Calculated properties

We ran r2SCAN+rVV10 on Ge substituting for Ga (next to 6 Cr, 4 Ga and 4 Mn) in Cr3MnGa2 (P4mm) (1 in 8) and found that its substitution energy E_sub is 0.3 eV.